Calculated properties

[PBEsol] Mg4LaSi3 (P4/mmm), in the unit cell of Mg4LaGa3: density of electronic states g(E) within roughly 0.2 eV on either side of the Fermi level = 0.347 states/eV per atom